CsBa₂PCl₂ (space group P6̄m2) / DFT (PBE) / frequency of the lowest Γ-point optical mode (negative values denote imaginary frequencies): 28.54 1/cm